an O vacancy with added N near the interface of amorphous Al2O3 on amorphous InGaZnO4 (2.4 Å into the amorphous InGaZnO4 from interface 1) was studied in TASK (remark: one site in one model; the glass itself may hold the carrier; a nearby site is lower; a lower state of another sort isn't counted; includes a wider rearrangement of the stack; the same calculation in HSE06 missed its lab check), where its +2/+1 trap level above the valence band edge of amorphous InGaZnO$_{4}$ equals 0.69 eV.
Within harmonic transition-state theory on r²SCAN+rVV10//rev-vdW-DF2, the elementary step *SiCl + *H → *HCl + *Si on the Ni-terminated (100) surface of δ-phase Ni$_{2}$Si (b < a < c setting) (remark: the same calculation in rev-vdW-DF2 missed its lab check on barriers) is found to have a log10 of the forward rate constant in site⁻¹ s⁻¹ at 200 °C and unit coverages of -0.6, a log10 of the forward rate constant in site⁻¹ s⁻¹ at 300 °C and unit coverages of 1.7 and a log10 of the forward rate constant in site⁻¹ s⁻¹ at 400 °C and unit coverages of 3.4.